Simulation summary

TiZr$_3$N$_4$ in P-1, #2 / DFT-HSE06 / density of electronic states g(E) within roughly 0.4 eV on either side of the Fermi level 0.323 states/eV per atom
Al$_3$Au$_2$PtZr$_2$Hf in Amm2, #38, copper at the gold position (CuAu), 1 in 8 / DFT-HSE06 / density of electronic states g(E) within roughly 0.4 eV on either side of the Fermi level 0.293 states/eV per atom
HgIr$_2$O$_6$ in P-31m, #162, neutral oxygen vacancy defect (VO), 27-atom cell / BLYP / density of electronic states g(E) within roughly 0.4 eV on either side of the Fermi level 0.738 states/eV per atom / spin polarization ratio near the Fermi energy -0.76 % / total spin magnetic moment of the cell 1.647 μ_B / largest atomic spin magnetic moment 0.391 μ_B
RhCr$_2$ in Fd-3m, #227, vanadium at the chromium position, 1 in 16 / DFT-HSE06 / density of electronic states g(E) within roughly 0.4 eV on either side of the Fermi level 0.446 states/eV per atom
Y$_8$GeAs$_4$S$_3$ in R-3m, #166 / r2SCAN+SOC / density of electronic states g(E) within roughly 0.4 eV on either side of the Fermi level 0.223 states/eV per atom
SnZrS$_3$Se in P1, #1 / HISS / density of electronic states g(E) within roughly 0.4 eV on either side of the Fermi level 0.017 states/eV per atom
ZnTi in P4/mmm, #123 / DFT-r2SCAN / density of electronic states g(E) within roughly 0.4 eV on either side of the Fermi level 0.940 states/eV per atom
Y2Pt3CuGe4 in C222 / r2SCAN+rVV10 / density of electronic states g(E) within roughly 0.4 eV on either side of the Fermi level 0.392 states/eV per atom
NbHfTe$_4$ in P-3m1, #164, tantalum at the niobium position (TaNb), 1 in 4 / r2SCAN+D3(BJ) / density of electronic states g(E) within roughly 0.4 eV on either side of the Fermi level 0.431 states/eV per atom
BiCu$_3$Ba$_2$O$_6$ in P4/mmm, #123 / DFT-r2SCAN / density of electronic states g(E) within roughly 0.4 eV on either side of the Fermi level 0.441 states/eV per atom
In$_6$Pd in P4/mmm, #123, gallium at the indium position (GaIn) (site 1 of 3), 1 in 24 / DFT-r2SCAN / density of electronic states g(E) within roughly 0.4 eV on either side of the Fermi level 0.429 states/eV per atom
Rh$_7$Nb$_3$ in P-1, #2 / DFT-PBEsol / density of electronic states g(E) within roughly 0.4 eV on either side of the Fermi level 0.677 states/eV per atom
SnTi$_3$ in Pm-3m, #221, scandium at the titanium position (ScTi), 16.7% Sc / optPBE-vdW / density of electronic states g(E) within roughly 0.4 eV on either side of the Fermi level 1.507 states/eV per atom
YBaP$_2$O$_8$ in P-3m1, #164, nitrogen at the oxygen position (NO) (1-fold site), 1 in 24 / vdW-DF3-opt2 / density of electronic states g(E) within roughly 0.4 eV on either side of the Fermi level 0.621 states/eV per atom
RuNiCaGe$_2$ in I-4m2, #119 / DFT-PBEsol / density of electronic states g(E) within roughly 0.4 eV on either side of the Fermi level 0.442 states/eV per atom
HfFePtAl in F-43m, neutral Hf vacancy, 32-atom cell / rVV10 / density of electronic states g(E) within roughly 0.4 eV on either side of the Fermi level 0.547 states/eV per atom / spin polarization ratio near the Fermi energy 6.20 % / total spin magnetic moment of the cell 12.08 μ_B / largest atomic spin magnetic moment 2.298 μ_B
Ti$_3$ZrC$_2$ in P-3m1, #164, neutral zirconium antisite on the titanium site (ZrTi), 36-atom cell / DFT-r2SCAN / density of electronic states g(E) within roughly 0.4 eV on either side of the Fermi level 0.771 states/eV per atom
Zr$_3$SiO in Cmcm, #63, lead at the zirconium position (PbZr) (site 2 of 2), 8.33% Pb / r2SCAN+rVV10 / density of electronic states g(E) within roughly 0.4 eV on either side of the Fermi level 0.469 states/eV per atom
Al$_4$CuNi$_3$ in Im-3m, #229 / DFT (LDA) / density of electronic states g(E) within roughly 0.4 eV on either side of the Fermi level 0.339 states/eV per atom
Fe2Ni9As in P4/mmm, Bi substituting for As, 1 in 4 / DFT-PBEsol / density of electronic states g(E) within roughly 0.4 eV on either side of the Fermi level 0.871 states/eV per atom / spin polarization ratio near the Fermi energy -45.73 % / total spin magnetic moment of the cell 40.93 μ_B / largest atomic spin magnetic moment 2.933 μ_B
InZr$_2$N in P6$_3$/mmc, #194 / DFT-PBEsol / density of electronic states g(E) within roughly 0.4 eV on either side of the Fermi level 0.395 states/eV per atom
ZnRh$_3$La$_2$ in R-3m, #166, neutral hydrogen in an interstitial position (H$_{\mathrm{i}}$), 24-atom cell / DFT-PBEsol / density of electronic states g(E) within roughly 0.4 eV on either side of the Fermi level 0.469 states/eV per atom
TiAl2 in Cmmm / DFT (LDA) / density of electronic states g(E) within roughly 0.4 eV on either side of the Fermi level 0.480 states/eV per atom
HgLiRbF$_6$ in P312, #149, neutral lithium interstitial (Li$_{\mathrm{i}}$), 27-atom cell / DFT-HSE06 / density of electronic states g(E) within roughly 0.4 eV on either side of the Fermi level 0.297 states/eV per atom